{"compound": "(101̄1) rhombohedral Zr₄O surface", "space_group": "R3̄, #148", "system": "outermost layer half a layer of O, subsurface Zr, Zr, Zr and O", "method": "r²SCAN", "WF [eV]": 3.19}
{"compound": "(010) orthorhombic InZr₃N surface", "space_group": "Cmcm, #63", "system": "outermost layer half a layer of In, subsurface 2 Zr", "method": "r²SCAN", "WF [eV]": 4.75}
{"compound": "Ni2MnAl", "space_group": "Fm-3m", "system": "(111) surface, ending in half a plane of Ni over Mn", "method": "r²SCAN", "WF [eV]": 4.17}
{"compound": "(101̄4) rhombohedral InGeTe₂ surface", "space_group": "R3̄m, #166", "system": "outermost layer InGeTe₂, subsurface InGeTe₂", "method": "r2SCAN+rVV10", "WF [eV]": 4.45}
{"compound": "(101̄1) rhombohedral ordered Hf₀.₂₅Zr₀.₇₅N surface", "space_group": "R3̄m, #166", "system": "outermost layer half a layer of N, subsurface Zr, N, Zr, N and Hf", "method": "r²SCAN", "WF [eV]": 4.02}
{"compound": "(001) orthorhombic RhTiSi surface", "space_group": "Pnma, #62", "system": "outermost layer Rh, subsurface Si", "method": "r²SCAN", "WF [eV]": 4.41}
{"compound": "(101) tetragonal Ti₂Na₂Sb₂O surface", "space_group": "I4/mmm, #139", "system": "outermost layer half a layer of Na, subsurface TiO", "method": "r²SCAN", "WF [eV]": 2.28}
{"compound": "hcp Cd", "space_group": "P63/mmc", "system": "(0001) surface, ending in Cd over Cd", "method": "r²SCAN", "WF [eV]": 3.90, "experiment": "Cd (P63/mmc): work function = 4.22 eV (polycrystal or average over low-index faces)"}
{"compound": "Ca5Au3", "space_group": "I4/mcm", "system": "(001) surface, ending in half a plane of Au over 2 Ca", "method": "r²SCAN", "WF [eV]": 3.07}
{"compound": "VGa", "space_group": "P4/mmm", "system": "(100) surface, ending in Ga over V", "method": "r²SCAN", "WF [eV]": 4.22}
{"compound": "(112) tetragonal Au₃LaSi surface", "space_group": "I4mm, #107", "system": "outermost layer Si, subsurface LaAu₂", "method": "r²SCAN", "WF [eV]": 4.14}
{"compound": "(011̄2) rhombohedral Zn₁₇La₂ surface", "space_group": "R3̄m, #166", "system": "outermost layer 3 Zn, subsurface 3 Zn and 2 Zn", "method": "r²SCAN", "WF [eV]": 4.09}
{"compound": "(001) orthorhombic Ni₅EuAs₃ surface", "space_group": "Cmcm, #63", "system": "outermost layer Ni, subsurface Ni and As", "method": "r²SCAN", "WF [eV]": 4.21}
{"compound": "(001) tetragonal Co₂ErB₂ surface", "space_group": "I4/mmm, #139", "system": "outermost layer B, subsurface 2 Co", "method": "r²SCAN", "WF [eV]": 5.46}
{"compound": "(011̄2) rhombohedral AlPd₃Ca₂ surface", "space_group": "R3̄m, #166", "system": "outermost layer Ca, subsurface 2 Pd", "method": "r²SCAN", "WF [eV]": 2.74}
{"compound": "(001) tetragonal Mg₂B₂₄C surface", "space_group": "P4̄n2, #118", "system": "outermost layer Mg, subsurface 2 B", "method": "r²SCAN", "WF [eV]": 4.40}
{"compound": "(210) orthorhombic Ru₂P surface", "space_group": "Pnma, #62", "system": "outermost layer RuP, subsurface Ru", "method": "r²SCAN", "WF [eV]": 4.76}
{"compound": "(100) tetragonal IrRu₂Nb surface", "space_group": "P4/mmm, #123", "system": "outermost layer RuIr, subsurface NbRu", "method": "r²SCAN", "WF [eV]": 4.67}
{"compound": "Hf2Nb2C3", "space_group": "C2/m", "system": "(100) surface, ending in C over Hf", "method": "r²SCAN", "WF [eV]": 5.62}
{"compound": "(101) tetragonal PtMoTa₆ surface", "space_group": "I4/mmm, #139", "system": "outermost layer Ta, subsurface Ta, Ta and Mo", "method": "r²SCAN", "WF [eV]": 4.00}
{"compound": "(112̄0) hexagonal Co₆Si₂B surface", "space_group": "P6̄2m, #189", "system": "outermost layer 2 Co, subsurface Si₂B", "method": "r²SCAN", "WF [eV]": 4.54}
{"compound": "(001) monoclinic Hf₂Te surface", "space_group": "C2/m, #12", "system": "outermost layer HfTe, subsurface Te", "method": "r²SCAN", "WF [eV]": 3.36}
{"compound": "Sr2Pt3AuGa4", "space_group": "P-4m2", "system": "(001) surface, ending in Sr over Pt", "method": "r²SCAN", "WF [eV]": 2.04}
{"compound": "(100) tetragonal Pt₄BaSi₄ surface", "space_group": "I4/m, #87", "system": "outermost layer Ba, subsurface 2 Si", "method": "r²SCAN", "WF [eV]": 2.57}
{"compound": "(001) monoclinic Au₂PdNiBa₈ surface", "space_group": "P2/m, #10", "system": "outermost layer 2 Ba, subsurface 2 Au", "method": "r²SCAN", "WF [eV]": 2.28}
{"compound": "(111) cubic SnDy₃C surface", "space_group": "Pm3̄m, #221", "system": "outermost layer half a layer of C, subsurface Dy₃Sn", "method": "r²SCAN", "WF [eV]": 3.89}
{"compound": "(011̄2) rhombohedral ordered HgSe₀.₈S₀.₂ surface", "space_group": "R3m, #160", "system": "outermost layer half a layer of Hg, subsurface Se, Hg, Se, Hg, Se, Hg and S", "method": "r2SCAN+rVV10", "WF [eV]": 5.53}
{"compound": "Ti4VRh3", "space_group": "I4/mmm", "system": "(001) surface, ending in 2 Rh over 2 Ti", "method": "r²SCAN", "WF [eV]": 4.08}
{"compound": "(111) cubic GeSi₆₄ surface", "space_group": "P4̄3m, #215", "system": "outermost layer Ge, subsurface 16 Si", "method": "r²SCAN", "WF [eV]": 4.72}
{"compound": "(101̄0) hexagonal PtSrSb surface", "space_group": "P6̄m2, #187", "system": "outermost layer half a layer of Sr, subsurface Sb", "method": "r2SCAN+rVV10", "WF [eV]": 3.06}
{"compound": "(311) orthorhombic RuNbB surface", "space_group": "Pmma, #51", "system": "outermost layer RuB, subsurface 2 B", "method": "r²SCAN", "WF [eV]": 4.48}
{"compound": "(110) cubic PdAsSe surface", "space_group": "P2₁3, #198", "system": "outermost layer Se, subsurface Pd₂AsSe", "method": "r²SCAN", "WF [eV]": 5.16}